Computed values

Crystal, Space group, System, experiment, Functional, Remark, Result
In3PAs2, I-4m2, "ε_biaxial = -1.5%, strain plane (001)", -, DFT (PBEsol), -, lattice parameter a 4.198 Å; c-axis lattice parameter 18.25 Å
HfSi2N4, R3m, -, -, DFT (PBEsol), -, ΔEf -1.11 eV per atom
NaHFCl (11-20) surface, R3m, thickness t = 4.1 Å, -, PBE0@PBE, -, electron affinity χ 1.54 eV
Rb8Se3S, Pm-3m, -, -, DFT (PBE), -, CBM effective mass 0.32 mₑ
CsCl-type TiZn, -, "neutral V(Zn) defect, in the zinc-rich limit, using a cell of 32 atoms", -, DFT (PBE), doubtful, E_f 1.83 eV
MgZn3Te4, Amm2, "Sb(Te) defect (next to 1 Mg and 3 Zn), 6.25% Sb doping, -0.75% biaxial strain in the (001) plane", -, DFT (PBEsol), -, lattice parameter a 4.314 Å; b 8.652 Å; c-axis lattice parameter 12.50 Å; average nearest-neighbor distance at the 4-coordinate dopant site 2.632 Å; change in average atomic volume 0.264 %
germanium phosphide (GeP), C2/m, "2D sheet, 2 monolayers", -, PBE+D3, -, directional harmonic mean hole mass ⟨1/mh*⟩⁻¹ 0.375 mₑ
TiSnS3Se, P3m1, "neutral S(Sn) defect, 24-atom cell, μi = μi(pure element)", -, MACE-MPA-0+D3(BJ) (machine-learned potential), -, E_f 2.25 eV
Fe3Ni5B4, Pm, -, -, DFT (LDA), -, net magnetic moment μ 0.48 Bohr magnetons per atom
β-germanium(IV) nitride, P63/m, -, -, HSE06@PBE, -, theoretical minimum direct band gap 3.139 eV
B1 lanthanum arsenide, -, -, -, DFT (PBEsol), doubtful, electronic DOS in a window of about ±0.2 eV centered on the Fermi energy 0.099 states/eV per atom
ZrO2, P42/nmc, -, band gap 5.8 eV (tetragonal), HSE06@PBE, -, theoretical Eg 6.11 eV
TlNaF2 (11-20) surface, R-3m, thickness t = 3.5 Å, -, HSE06@PBE, -, VBM depth below vacuum 6.88 eV
Pb2SeTe, R-3m, "(11-20) surface, 9.0 Å film", -, DFT (PBE), -, electron affinity χ 3.78 eV
Na4SeS, P4/mmm, -, -, DFT (PBEsol), -, low-frequency dielectric constant 7.0
BaMg4Y, P-6m2, -, -, PW91, -, electronic DOS in a window of about ±0.4 eV centered on the Fermi energy 0.932 states/eV per atom
SnPtS2Se2, C2/m, "2D sheet, 2 monolayers", -, PBE+D3(BJ), -, theoretical minimum direct band gap 0.926 eV
Ca6SnGeO2, Fm-3m, "neutral Sn interstitial, 30-atom cell", -, DFT (PBEsol), -, theoretical energy separation between the highest filled and lowest empty states 0.000 eV
BiSbI6, R3, "sheet, 1 layer", -, revPBE+D3, -, electron affinity χ 3.49 eV
Si7Ge, P-43m, "Sb substituting for Ge, 1 in 4", -, WC, doubtful: it includes the strain energy of another functional's geometry, substitution energy 0.89 eV
YTh3N4, Pm-3m, -, -, DFT (r2SCAN), -, electronic DOS in a window of about ±0.4 eV centered on the Fermi energy 0.372 states/eV per atom; Γ-point frequency of the computational cell's topmost phonon branch 364.4 cm^-1
KSbSe2 (001) surface, P2/c, thickness t = 6.3 Å, -, rev-vdW-DF2, -, VBM depth below vacuum 5.00 eV
argutite (germanium oxide), -, "(001) surface, thickness t = 7.2 Å", -, DFT (LDA), doubtful: it includes the strain energy of another functional's geometry, surface energy γ 2.71 J/m2
Hg4ZnSeTe4, R3m, -, -, PET-OMat-S (machine-learned potential), -, c44 13.75 GPa